Formula & Space group & System & Method & Result \\
\hline
Fe5CoB2 & Pmmm, no. 47 & (111) slab & r2SCAN meta-GGA & WF 4.96 eV \\
strontium germanate (SrGeO3) & Pm-3m, no. 221 & - & HSE06 hybrid DFT & HSE06 Fermi surface complexity factor for electrons 1; HSE06 electron effective mass along the lightest direction 0.21 m_0; HSE06 electron effective mass along the heaviest direction 0.21 m_0; assured electron complexity factor (HSE06) 1; assured electron density-of-states effective mass (HSE06) 0.20 m_0 \\
Sr2CdSb2 & Cmc21, no. 36 & temperature: 300 & Boltzmann equation in PET-MAD, on a structure that the potential relaxed and DFT didn't & average lattice thermal conductivity at 300 K from the Boltzmann transport equation with a machine-learned potential 1.01 W m-1 K-1; MLIP-BTE lattice thermal conductivity κ_L in the best-conducting direction at 300 K 1.37 W m-1 K-1; κ_L along the lowest-κ direction at 300 K (MLIP, BTE) 0.74 W m-1 K-1; max/min LTC anisotropy at 300 K (MLIP-BTE) 1.84; Tr(κ_L)/3 of the isotope-pure crystal at 300 K from the phonon Boltzmann equation with an ML interatomic potential 1.02 W m-1 K-1; MLIP-predicted mean relative line width of the phonon modes at 300 K from the Peierls-Boltzmann equation 3.06 % \\
AgScSe2 & P-3m1 & - & AMSET without the carriers' screening of phonons (r²SCAN's bands fitted to HSE06's, with spin-orbit coupling) & POP share of the total hole scattering rate at 300 K (pure crystal) 98 %; p-type power factor anisotropy at 300 K (AMSET, best-axis peak over worst-axis value at the same doping) 2.1; p-type PF_max (AMSET, best axis, 300 K) 3.5 μW/(cm K²); p-type conductivity at p = 10¹⁹ cm⁻³ and 300 K (AMSET) 110 S/cm; hole mobility at p = 10¹⁹ cm⁻³ and 300 K (AMSET) 69 cm²/Vs \\